First-principles data

With r2SCAN+U, we obtain for a random alloy of Ba₃Mn₁.₅V₀.₅O₈ (space group R3̄m) a mixing energy of 0.1 meV/atom, an interaction parameter of 0.005 eV per shared site, a net spin moment of 0.00 μB/atom, a density of 5.29 g/cm³ and a volume above Vegard's law of 0.0 %.

Calculations on a random alloy of Ba₃V₁.₅As₀.₅O₈ (space group R3̄m) with r2SCAN meta-GGA yield a mixing energy of -0.5 meV/atom, an interaction parameter of -0.017 eV per shared site, a density of 5.26 g/cm³ and a volume above Vegard's law of 0.0 %.

With r2SCAN meta-GGA, we obtain for a random alloy of (Fe₀.₇₅Rh₀.₂₅)₂MnAl (space group I4mm) a mixing energy of 45.6 meV/atom, an interaction parameter of 0.487 eV per shared site, a net spin moment of 0.00 μB/atom, a density of 6.90 g/cm³ and a volume above Vegard's law of 0.4 %.

Calculations on a random alloy of HgZnSe (74.3% Hg) (space group F4̄3m) with r2SCAN+rVV10 yield a mixing energy of 9.5 meV/atom, an interaction parameter of 0.099 eV per shared site, a density of 7.51 g/cm³ and a volume above Vegard's law of -0.5 %.

Calculations on a random alloy of W(Te₀.₈₈₃₅Se₀.₁₁₆₅)₂ (space group P6₃/mmc) with r2SCAN+rVV10 yield a mixing energy of 7.6 meV/atom, an interaction parameter of 0.111 eV per shared site, a density of 9.40 g/cm³ and a volume above Vegard's law of 0.5 %.

With r2SCAN meta-GGA, we obtain for a random alloy of (Sc₀.₁₀₄Lu₀.₈₉₆)₂O₃ (space group Ia3̄) a mixing energy of 5.7 meV/atom, an interaction parameter of 0.152 eV per shared site, a density of 9.00 g/cm³ and a volume above Vegard's law of 0.0 %.

With r2SCAN meta-GGA, we obtain for a random alloy of ScNb₀.₅Ta₀.₅O₄ (space group P2/c) a mixing energy of 0.0 meV/atom, an interaction parameter of 0.000 eV per shared site, a density of 5.85 g/cm³ and a volume above Vegard's law of 0.0 %.

Calculations on a random alloy of Zr₁.₂₅La₃.₇₅Si₄ (space group P4₁2₁2) with r2SCAN meta-GGA yield a mixing energy of 109.7 meV/atom, an interaction parameter of 1.054 eV per shared site, a net spin moment of 0.05 μB/atom, a density of 5.36 g/cm³ and a volume above Vegard's law of 0.4 %.

With r2SCAN meta-GGA, we obtain for a random alloy of Y₀.₅Sr₀.₅Ge (space group Cmcm) a mixing energy of 77.7 meV/atom, an interaction parameter of 0.622 eV per shared site, a density of 5.24 g/cm³ and a volume above Vegard's law of -0.6 %.

With r2SCAN meta-GGA, we obtain for a random alloy of Sc₀.₇₅Zr₀.₂₅Au₃ (space group Pmmn) a mixing energy of -2.1 meV/atom, an interaction parameter of -0.044 eV per shared site, a density of 14.91 g/cm³ and a volume above Vegard's law of 0.0 %.

With r2SCAN meta-GGA, we obtain for a random alloy of Ba₀.₅Ca₀.₅MoO₄ (space group I4₁/a) a mixing energy of 24.4 meV/atom, an interaction parameter of 0.584 eV per shared site, a density of 4.64 g/cm³ and a volume above Vegard's law of 0.4 %.

With r2SCAN meta-GGA, we obtain for a random alloy of (Ag₀.₁₂₅Cu₀.₈₇₅)₂CdSiS₄ (space group Pmn2₁) a mixing energy of 4.7 meV/atom, an interaction parameter of 0.173 eV per shared site, a density of 4.34 g/cm³ and a volume above Vegard's law of -0.1 %.

Calculations on a random alloy of Zn1.25Mg0.75PN3 (space group Cmc21) with r2SCAN meta-GGA yield a mixing energy of 1.2 meV/atom, an interaction parameter of 0.016 eV per shared site, a density of 4.52 g/cm³ and a volume above Vegard's law of 0.1 %.

Calculations on a random alloy of Cu₂Cd₀.₇₅Co₀.₂₅SnS₄ (space group I4̄2m) with r2SCAN meta-GGA yield a mixing energy of 3.4 meV/atom, an interaction parameter of 0.146 eV per shared site, a density of 4.74 g/cm³ and a volume above Vegard's law of 0.0 %.

With r2SCAN+rVV10, we obtain for a random alloy of AgIn0.875Ga0.125Se2 (space group I-42d) a mixing energy of 1.5 meV/atom, an interaction parameter of 0.054 eV per shared site, a density of 5.73 g/cm³ and a volume above Vegard's law of -0.1 %.

Calculations on a random alloy of Ba2Sn0.389Zr0.611O4 (space group I4/mmm) with r2SCAN meta-GGA yield a mixing energy of -3.5 meV/atom, an interaction parameter of -0.104 eV per shared site, a density of 6.25 g/cm³ and a volume above Vegard's law of -0.1 %.